First-principles data

- substitutional Na on the Mo site in amorphous MoN, mean over sites: PBEsol on r2SCAN geometries (remark: not checked against measurements; a learned potential made the glass; some hops end in hardly any well; only 1 site gave a value; sites were chosen for an easy hop of the host's atom) activation energy offset from molybdenum self-diffusion by vacancy hopping (migration energy difference minus vacancy binding energy) -1.96 eV